DFT results

When orthorhombic KIBr₂ (No. 62) is calculated with G0W0 with spin-orbit coupling, the calculated band gap is 3.79 eV.
We ran r²SCAN on tetragonal Ni₈Mg (No. 139) and found that its average volume per atom is 11.0 Å³/atom.
When monoclinic Fe₂AgKTe₄ (No. 3) is calculated with r²SCAN+rVV10, the energetic preference for ferromagnetism over the lowest-lying alternative ordering is -279 meV per magnetic atom.
We ran r²SCAN+U on tetragonal Ni₂Ag₃Li₂F₁₀ (No. 139) and found that its net magnetization is 0.00 Bohr magnetons per atom.
When orthorhombic TlLiO₂ (No. 26) is calculated with r²SCANh, the average volume per atom is 13.3 Å³/atom.
Experiment gives FeBO3 (R-3c) a shear modulus of 115.1 GPa (trigonal, 298 K, Hill average of single-crystal stiffnesses, Brillouin scattering). We ran r²SCAN+U on calcite-type iron borate and found that its shear modulus G is 103.6 GPa and its E is 264 GPa.
When monoclinic lithium yttrium tungstate (LiYW₂O₈) (No. 3) is calculated with r²SCAN, the average volume per atom is 12.3 Å³/atom.
When tetragonal AgCsI₂ (No. 129) is calculated with HSE06, the formation energy is -1.05 eV per atom.
We ran r²SCAN+rVV10 on tetragonal Tc₂Os₂Sr₃O₁₂ (No. 115) and found that its D_calc is 7.20 g/cm³, its energy relative to competing phases is 39 meV atom⁻¹ and its cohesive energy (E_coh) is 5.80 eV per atom.
When orthorhombic europium arsenate (EuAsO₄) (No. 63) is calculated with r²SCAN, the net magnetization is 1.00 Bohr magnetons per atom.
When ZrCo3B2 (P6/mmm) is calculated with r²SCAN, the D_calc is 7.90 g/cm³, the cohesive energy (E_coh) is 5.85 eV per atom and the DOS at E_F is 0.489 per eV per atom.
When rhombohedral C₃PN₃ (No. 160) is calculated with r²SCAN+D4, the average volume per atom is 15.0 Å³/atom.
As measured, Cu2MgSiS4 (Pmn21) has a band gap of 3.2 eV (orthorhombic). We ran HSE06 on Cu2MgSiS4 (Pmn21) and found that its calculated band gap is 3.07 eV.
We ran r²SCAN on 9R-BaGeO3 (R-3m) and found that its shear modulus G is 75 GPa and its E is 189 GPa.
When monoclinic Ag₃Ba₂LiS₄ (No. 8) is calculated with r²SCAN+rVV10, the average volume per atom is 21.8 Å³/atom.
We ran PBE on Ta4Ni11 (C2/m) and found that its net magnetization is 0.00 Bohr magnetons per atom.
We ran PBE on monoclinic LiGeSiN₃ (No. 9) and found that its calculated band gap is 3.67 eV.
We ran PBE on CsCl-type MgRh (Pm-3m) and found that its D_calc is 6.94 g/cm³, its energy relative to competing phases is -75 meV atom⁻¹, its cohesive energy (E_coh) is 4.05 eV per atom and its DOS at E_F is 0.56 per eV per atom.
When MgTiO3 (R-3) is measured, the band gap is 3.7 eV (geikielite). We ran G0W0 with the Bethe-Salpeter equation (from r²SCAN) on geikielite (magnesium titanate) and found that its calculated optical energy gap from BSE on top of G0W0 is 4.83 eV, its G0W0-BSE energy of the first direct exciton is 4.85 eV and its calculated exciton binding energy E_b accounted for in the optical band gap is 1.08 eV.
We ran HSE06 on orthorhombic HgNa₂F₄ (No. 65) and found that its average volume per atom is 16.1 Å³/atom.
In experiments on MgFe2O4 (Fd-3m), the formation enthalpy is -341.4 kcal/mol (298 K). We ran r²SCAN+U on inverse spinel magnesium ferrite (No. 74) and found that its formation energy is -2.11 eV per atom.
We ran r²SCAN on monoclinic Bi₂Sr₂O₂Se₃ (No. 12) and found that its formation energy is -1.69 eV per atom.
When monoclinic Fe₄Bi₃YO₁₂ (No. 6) is calculated with r²SCAN+U, the calculated minimum direct energy gap is 2.70 eV.
When orthorhombic NiReP (No. 62) is calculated with r²SCAN, the D_calc is 12.84 g/cm³, the energy relative to competing phases is 141 meV atom⁻¹, the cohesive energy (E_coh) is 5.47 eV per atom and the DOS at E_F is 0.35 per eV per atom.
We ran r²SCAN+rVV10 on KOsO3 (Pm-3m) and found that its D_calc is 7.87 g/cm³ and its cohesive energy (E_coh) is 5.10 eV per atom.
When tetragonal Os₅Ta₃ (No. 123) is calculated with PBE, the D_calc is 19.72 g/cm³, the cohesive energy (E_coh) is 8.40 eV per atom and the DOS at E_F is 1.15 per eV per atom.
We ran PBE on cubic PtLu₃ (No. 221) and found that its formation energy is -0.41 eV per atom.
We ran HSEsol on BaSrS2 (R-3m) and found that its calculated band gap is 3.04 eV.
When cubic neodymium hafnate (Nd₂Hf₂O₇) (No. 227) is calculated with r²SCAN, the average volume per atom is 13.8 Å³/atom.
When tetragonal CoHgSe₂ (No. 122) is calculated with r²SCAN, the formation energy is -0.28 eV per atom.
We ran r²SCAN on SrLaTaVO6 (Pc) and found that its net magnetization is 0.00 Bohr magnetons per atom.
We ran PBE on monoclinic BaI₈ (No. 10) and found that its D_calc is 1.11 g/cm³ and its cohesive energy (E_coh) is 1.95 eV per atom.